Computed values

At the PBE0-D3(BJ)//ωB97X-D3(BJ) level, the gas-phase dissociative ionization e⁻ + SiHFClI → SiFClI⁺ + H + 2 e⁻ (remark: not checked against measurements) shows a thermochemical threshold at 0 K of 11.56 eV. According to rev-vdW-DF2, *CH₃CNCH₂ → *CH₂CNCH₂ + *H on theta-CuAl₂(001) (Al-terminated) has a breaking C-H bond distance at the TS of 1.58 angstrom, a magnitude of the imaginary vibrational wavenumber at the saddle point, slab kept rigid of 1097 cm^-1, a q_Bader(ads) at the TS of -2.75 e and a zero-point energy contribution to the forward activation barrier of -0.21 eV. At the DFT-r2SCAN level, a Ga atom (neighbours O at 1.83, 1.85, 1.86 and 1.87 Å; nearest metal Zn at 2.88 Å; 3.97 Å from the defect) at interstitial H (charge +1; as a hydroxyl; nearest metals In at 2.6 Å, Ga at 2.7 Å, Zn at 2.7 Å, Zn at 2.8 Å and Ga at 3.0 Å) in am-InGaZnO₄ (remark: such values missed their lab check; a learned potential made the glass) shows a quadrupole interaction constant C_Q of the ⁷¹Ga nucleus of -11.7 MHz and an asymmetry ηQ of the quadrupole coupling tensor of 0.48. According to r2SCAN+rVV10, (benzene)(1,3-cyclohexadiene)ruthenium adsorbed on hydroxylated anatase TiO2(001), with 4.7 terminal OH per nm² (coverage 0.78 per nm², intact) (remark: the real surface's reconstruction is left out) has a substrate deformation energy E_def,sub of 0.12 eV, a molecular deformation energy on adsorption of 0.04 eV, an adsorbate-slab interaction energy, excluding deformation energies of -1.01 eV and a dispersion component of the adsorption energy from the nonlocal correlation functional of -0.45 eV.